First-principles data

Crystal, System, Functional, Remark, "300 °C reverse rate constant per site at unit coverages, log10(k/s⁻¹)"
the reaction HBr* → Br* + H* on Si-terminated C54-TiSi2(111) precovered with 8.8 Br per nm², 1.36 nm² cell, harmonic transition-state theory on rev-vdW-DF2, "this method missed its lab check on clean surfaces' barriers; the surface itself rearranges; the layer has a lower arrangement that the search missed; the layer rearranges into a higher form than its reference, and a lower one may exist; the search may have missed a lower arrangement of the layer; may include a further rebuilding of the surface; the layer is metastable", -3.3
dissociation step *Al(CH3)2I → *Al(CH3)I + *CH3 on the (110) facet of Mo, -, harmonic transition-state theory on optB88-vdW//rev-vdW-DF2, the same calculation in rev-vdW-DF2 missed its lab check on barriers; an adsorbate has partly split; a pose with a barely broken bond is lower; no saddle was found on the path; a reactant or product has no intact minimum; further bonds break past the saddle, -7.4
the reaction Ru(acac)2* + H* → Ru(acac)* + Hacac* on Ru(10-11), "Hacac: acetylacetone (enol), acac: acetylacetonate", harmonic transition-state theory on RPBE//rev-vdW-DF2, "close to its periodic image, so may depend on the cell's size; only an estimate, as no saddle converged", 0.7
HCO_ads → CH_ads + O_ads on silicon-terminated tetragonal MoSi2(112), -, harmonic transition-state theory on optB88-vdW//rev-vdW-DF2, the same calculation in rev-vdW-DF2 missed its lab check on barriers; the surface itself rearranges, -6.5